formula	symmetry	system	method	remark	result
Hf6FeGe2 (hafnium iron germanide)	P31m, #157	neutral interstitial nitrogen, 27 atoms per supercell, pure elements as reference	r²SCAN+SOC	doubtful: it includes the strain energy of another functional's geometry	E_f -2.78 eV
TaSiP	P4/nmm	(100) surface, 10.2 Å film	r²SCAN+SOC	-	D(E) averaged from about 0.2 eV below to about 0.2 eV above E_F 0.313 states/eV per atom